Simulation summary

At the PBEsol level, Ag4Br3Cl [Pm-3m] (remark: doubtful: it includes the strain energy of another functional's geometry) shows an energy of formation of -0.37 eV/atom. According to PBEsol, a (110)-oriented NbP surface [#109] (slab thickness = 4.7 Å) has a mean distance to the nearest neighbour of 2.484 Å, a distance between the film's outermost nuclei of 3.772 Å and a shortest distance between two atoms of 2.451 Å. According to LDA, boron replacing carbon in Si3C [#160] (11.1% B doping) has a density of states within about 0.4 eV of the Fermi level of 0.213 states/eV per atom. According to PET-OMat-S (machine-learned potential), Be2Zn4TeS2Se3 [#8] has a volume of 21.2 Å³/atom.